Crystal	Case	Functional	Result
gas-phase ligand exchange TiCpCl3 + SiH3N(CH3)2 → Ti(N(CH3)2)CpCl2 + SiH3Cl	-	ωB97M-V//ωB97X-D3(BJ)	Eckart κ(T) for the highest transition state at T = 100 °C 1; Eckart κ(T) for the highest transition state at T = 200 °C 1; Eckart κ(T) for the highest transition state at T = 300 °C 1; Eckart κ(T) for the highest transition state at T = 400 °C 1
gas-phase oxidative addition of Si₂H₆ to Pt(CH₃)₂(CO)₂ to form Pt(SiH₃)₂(CH₃)₂(CO)₂	-	ωB97M-V//ωB97X-D3(BJ)	Eckart κ(T) for the highest transition state at T = 100 °C 1; Eckart κ(T) for the highest transition state at T = 200 °C 1; Eckart κ(T) for the highest transition state at T = 300 °C 1; Eckart κ(T) for the highest transition state at T = 400 °C 1
homogeneous gas reaction in which MoO(CH₃)₂Cl₂ and Al(CH₃)₃ swap ligands to yield MoO(CH₃)₃Cl and Al(CH₃)₂Cl	-	ωB97M-V//ωB97X-D3(BJ) (ωB97X-V for some structures)	Eckart κ(T) for the highest transition state at T = 100 °C 1; Eckart κ(T) for the highest transition state at T = 200 °C 1; Eckart κ(T) for the highest transition state at T = 300 °C 1; Eckart κ(T) for the highest transition state at T = 400 °C 1
gas-phase ligand exchange MoCp2Cl2 + SiH3N(CH3)2 → Mo(N(CH3)2)Cp2Cl + SiH3Cl	-	ωB97M-V//ωB97X-D3(BJ)	Eckart κ(T) for the highest transition state at T = 100 °C 1; Eckart κ(T) for the highest transition state at T = 200 °C 1; Eckart κ(T) for the highest transition state at T = 300 °C 1; Eckart κ(T) for the highest transition state at T = 400 °C 1
gas-phase silylation Ni(tmeda)Cl2 + SiH2Cl2 → Ni(SiHCl2)(tmeda)Cl + HCl	tmeda: tetramethylethylenediamine	ωB97M-V//ωB97X-D3(BJ) (ωB97X-V for some structures)	tunneling factor κ from the Eckart model at 100 °C for the triplet pathway's highest transition state 1; tunneling factor κ from the Eckart model at 200 °C for the triplet pathway's highest transition state 1; tunneling factor κ from the Eckart model at 300 °C for the triplet pathway's highest transition state 1; tunneling factor κ from the Eckart model at 400 °C for the triplet pathway's highest transition state 1
the gas-phase protolysis SiHCl2F + HF → SiCl2F2 + H2	-	ωB97M-V//ωB97X-D3(BJ)	Eckart κ(T) for the highest transition state at T = 100 °C 2.4; Eckart κ(T) for the highest transition state at T = 200 °C 1.7; Eckart κ(T) for the highest transition state at T = 300 °C 1.4; Eckart κ(T) for the highest transition state at T = 400 °C 1.3
protonolysis reaction IrH(PF₃)₄(g) + HCl(g) → IrCl(PF₃)₄(g) + H₂(g)	-	ωB97M-V//ωB97X-D3(BJ)	Eckart κ(T) for the highest transition state at T = 100 °C 1.3; Eckart κ(T) for the highest transition state at T = 200 °C 1.2; Eckart κ(T) for the highest transition state at T = 300 °C 1.1; Eckart κ(T) for the highest transition state at T = 400 °C 1.1
gas-phase ligand exchange Ru(MeCp)2 + Al(CH3)3 → Ru(MeCp)(CH3) + Al(MeCp)(CH3)2	-	ωB97M-V//ωB97X-D3(BJ)	Eckart κ(T) for the highest transition state at T = 100 °C 1; Eckart κ(T) for the highest transition state at T = 200 °C 1; Eckart κ(T) for the highest transition state at T = 300 °C 1; Eckart κ(T) for the highest transition state at T = 400 °C 1
protonolysis reaction SiH(CH₃)(NH₂)₂(g) + NH₃(g) → SiH(NH₂)₃(g) + CH₄(g)	-	ωB97M-V//ωB97X-D3(BJ)	Eckart κ(T) for the highest transition state at T = 100 °C 4.2; Eckart κ(T) for the highest transition state at T = 200 °C 2.2; Eckart κ(T) for the highest transition state at T = 300 °C 1.7; Eckart κ(T) for the highest transition state at T = 400 °C 1.4
protonolysis reaction Mo(NH₂)₂F₄(g) + NH₃(g) → Mo(NH₂)₃F₃(g) + HF(g)	-	ωB97M-V//ωB97X-D3(BJ)	Eckart κ(T) for the highest transition state at T = 100 °C 1; Eckart κ(T) for the highest transition state at T = 200 °C 1; Eckart κ(T) for the highest transition state at T = 300 °C 1; Eckart κ(T) for the highest transition state at T = 400 °C 1
protonolysis reaction IrF₆(g) + CH₃CH₂OH(g) → Ir(CH₃CH₂O)F₅(g) + HF(g)	-	ωB97M-V//ωB97X-D3(BJ)	Eckart κ(T) for the highest transition state at T = 100 °C 1; Eckart κ(T) for the highest transition state at T = 200 °C 1; Eckart κ(T) for the highest transition state at T = 300 °C 1; Eckart κ(T) for the highest transition state at T = 400 °C 1
gas-phase abstraction MoCp2Cl2 + CH3 → MoCp2Cl + CH3Cl	-	ωB97M-V//ωB97X-D3(BJ)	Eckart κ(T) for the highest transition state at T = 100 °C 1.2; Eckart κ(T) for the highest transition state at T = 200 °C 1.1; Eckart κ(T) for the highest transition state at T = 300 °C 1.1; Eckart κ(T) for the highest transition state at T = 400 °C 1.1
protonolysis reaction SiH(CH₃)₂(OCH₃)(g) + CH₃OH(g) → SiH(CH₃)(OCH₃)₂(g) + CH₄(g)	-	ωB97M-V//ωB97X-D3(BJ)	Eckart κ(T) for the highest transition state at T = 100 °C 2.1; Eckart κ(T) for the highest transition state at T = 200 °C 1.6; Eckart κ(T) for the highest transition state at T = 300 °C 1.3; Eckart κ(T) for the highest transition state at T = 400 °C 1.2
protonolysis reaction W(CH₃O)₂F₄(g) + CH₃OH(g) → W(CH₃O)₃F₃(g) + HF(g)	-	ωB97M-V//ωB97X-D3(BJ)	Eckart κ(T) for the highest transition state at T = 100 °C 1.1; Eckart κ(T) for the highest transition state at T = 200 °C 1; Eckart κ(T) for the highest transition state at T = 300 °C 1; Eckart κ(T) for the highest transition state at T = 400 °C 1
the gas-phase silylation Al(CH3)3 + Si2Cl6 → Al(SiCl3)(CH3)2 + SiCl3CH3	-	ωB97M-V//ωB97X-D3(BJ)	Eckart κ(T) for the highest transition state at T = 100 °C 1; Eckart κ(T) for the highest transition state at T = 200 °C 1; Eckart κ(T) for the highest transition state at T = 300 °C 1; Eckart κ(T) for the highest transition state at T = 400 °C 1
Rh(Me-amd)(CO)₂(g) + Br(g) → Rh(CH₃NC(CH₂)NCH₃)(CO)₂(g) + HBr(g)	Me-amd: N,N'-dimethylacetamidinate	ωB97M-V//ωB97X-D3(BJ)	Eckart κ(T) for the highest transition state at T = 100 °C 1.1; Eckart κ(T) for the highest transition state at T = 200 °C 1.1; Eckart κ(T) for the highest transition state at T = 300 °C 1.1; Eckart κ(T) for the highest transition state at T = 400 °C 1